Q: What does rev-vdW-DF2 give for the reaction Mo(N(CH3)2)* → Mo(CH3NCH2)* + H* on Mo(111) (remark: the barrier may be too low, as DFT didn't follow the whole path)?
A: The C-H separation at the saddle point for the dissociating bond is 1.56 Å, the magnitude of the imaginary vibrational wavenumber at the saddle point, slab kept rigid is 952 cm⁻¹, the q_ads(TS), net Bader charge is -0.33 e and the ZPE(TS) − ZPE(reactant state) is -0.14 eV.

Task: estimate the rev-vdW-DF2 result for cyclo[CH(CH2CH3)CH2CH2CH2CH2]_ads → cyclo[C(CH2CH3)CH2CH2CH2CH2]_ads + H_ads at the iridium (211) surface.
Answer: C-H separation at the saddle point for the dissociating bond 1.52 Å, magnitude of the imaginary vibrational wavenumber at the saddle point, slab kept rigid 643 cm⁻¹, q_ads(TS), net Bader charge 0.12 e and ZPE(TS) − ZPE(reactant state) -0.09 eV

Q: What does rev-vdW-DF2 give for conversion of surface-bound cyclo[C(C)CHCHCHCH] to cyclo[C(C)CCHCHCH] by O adatoms, with OH* as co-product, on Ru(0001)?
A: The C-H separation at the saddle point for the dissociating bond is 1.52 Å, the H···O distance in the TS geometry (bond making) is 1.22 Å, the magnitude of the imaginary vibrational wavenumber at the saddle point, slab kept rigid is 1512 cm⁻¹, the q_ads(TS), net Bader charge is -1.56 e and the ZPE(TS) − ZPE(reactant state) is -0.17 eV.

Task: estimate the rev-vdW-DF2 result for the reaction W(Cp)* + O* → W(cyclo[CCHCHCHCH])* + OH* on W(110).
Answer: C-H separation at the saddle point for the dissociating bond 1.62 Å, H···O distance in the TS geometry (bond making) 1.16 Å, magnitude of the imaginary vibrational wavenumber at the saddle point, slab kept rigid 1054 cm⁻¹, q_ads(TS), net Bader charge -1.11 e and ZPE(TS) − ZPE(reactant state) -0.19 eV

Task: estimate the rev-vdW-DF2 result for the reaction cyclo[CH(O)CHCHCHCHCH]* → cyclo[CCHCH(O)CHCHCH]* + H* on Rh(211).
Answer: C-H separation at the saddle point for the dissociating bond 1.74 Å, magnitude of the imaginary vibrational wavenumber at the saddle point, slab kept rigid 764 cm⁻¹, q_ads(TS), net Bader charge -0.60 e and ZPE(TS) − ZPE(reactant state) -0.17 eV

Task: estimate the rev-vdW-DF2 result for the reaction CH* → C* + H* on Co(0001).
Answer: C-H separation at the saddle point for the dissociating bond 1.66 Å, magnitude of the imaginary vibrational wavenumber at the saddle point, slab kept rigid 826 cm⁻¹, q_ads(TS), net Bader charge -0.62 e and ZPE(TS) − ZPE(reactant state) -0.12 eV

Q: What does rev-vdW-DF2 give for C2H2(ads) → CHC(ads) + H(ads) on CoAl(110) with mixed Al/Co termination?
A: The C-H separation at the saddle point for the dissociating bond is 1.58 Å, the magnitude of the imaginary vibrational wavenumber at the saddle point, slab kept rigid is 818 cm⁻¹, the q_ads(TS), net Bader charge is -1.00 e and the ZPE(TS) − ZPE(reactant state) is -0.17 eV.